Calculations on Sr2AlTaO6 (space group P4/mmm) (initial space group P4/mmm, form 1) with SevenNet-l3i5 (machine-learned potential) yield a volume per atom of 12.3 Å3/atom.
With PET-MAD-S 1.6 (machine-learned potential), we obtain for AgYS2 (space group R3m) a volume per atom of 23.7 Å3/atom.